alpha-aluminum(III) oxide, Cu_i center, charge +2, spin 1/2, about Ci symmetry, nucleus: Al with 6 O at 1.81 to 2.07 Å, 2.83 Å from the atom with the most spin, mean of 2 alike by HSE06 hybrid DFT -> ²⁷Al quadrupolar coupling constant -2.51 MHz, electric field gradient asymmetry parameter 0.89, spin density integrated over the atom's Voronoi cell -0.001 electrons, N_p↑ − N_p↓ in the atom's PAW sphere -0.001 electrons
AlN (aluminium nitride), N_i center, charge +1, spin 1, about Cs symmetry, nucleus: Al with 4 N at 1.87 to 1.90 Å, 4.46 Å from the atom with the most spin, mean of 2 alike by PBEsol on HSE06 geometries -> ²⁷Al quadrupolar coupling constant -2.73 MHz, spin density integrated over the atom's Voronoi cell 0.005 electrons